First-principles data

Crystal & Space group & Method & Remark & Result \\
\hline
Au$_{2}$ScY & P4/mmm & r2SCAN meta-GGA & - & Im ε$_{inter}$ at ħω = 0.5 eV 76; Im ε$_{inter}$ at ħω = 0.75 eV 50; Im ε$_{inter}$ at ħω = 1 eV 23; Im ε$_{inter}$ at ħω = 1.25 eV 11; Im ε$_{inter}$ at ħω = 1.5 eV 7.2; Im ε$_{inter}$ at ħω = 2 eV 7.2 \\
perovskite CoHoO$_{3}$ & - & r²SCAN+U & 4f levels left out & pressure coefficient of the band gap dE_g/dP 5.1 meV/GPa; computed band gap volume deformation potential -1.14 eV; computed dE_g^dir/d ln V -0.72 eV; K 227 GPa \\
Zn$_{6}$PtNi$_{5}$ & Cmmm & r2SCAN meta-GGA & - & nearest-neighbour Ni–Zn distance 2.46 Å; nearest-neighbour Pt–Zn distance 2.57 Å \\
Gd$_{10}$C$_{4}$Cl$_{17}$ & P-1 & r²SCAN+rVV10 & - & stiffness coefficient c$_{44}$ 9.3 GPa; stiffness coefficient c$_{55}$ 12.9 GPa; stiffness coefficient c$_{66}$ 11.9 GPa; stiffness coefficient c$_{14}$ 0.5 GPa; stiffness coefficient c$_{15}$ 0.1 GPa; stiffness coefficient c$_{16}$ -3.2 GPa \\